HfNb7N8 (space group Pmmm) by PET-OMAD-S (machine-learned potential) → Voigt–Reuss–Hill shear modulus 155.9 GPa, Young's modulus (Voigt–Reuss–Hill average) 400.7 GPa